{"formula": "TiTaNbIr intermetallic", "sg": "#216", "case": "(110) surface plane, 8.9 Å film", "xc": "DFT (PBEsol)", "surface energy [J/m2]": 2.67}
{"formula": "In2Ga2AlSb5", "sg": "I-4m2", "case": "(100) surface, 8.9 Å film", "xc": "HSE12s", "remark": "doubtful: it includes the strain energy of another functional's geometry", "surface energy [J/m2]": 0.51}